DFT results

SrAu$_{2}$Ga$_{2}$ (space group #129), at 3 GPa | r2SCAN+SOC | calculated band gap: 0.00 eV
C$_{12}$H$_{32}$N$_{2}$Se$_{9}$ (space group #5) | rVV10 (remark: without LO-TO splitting) | top optical phonon: 3202 cm⁻¹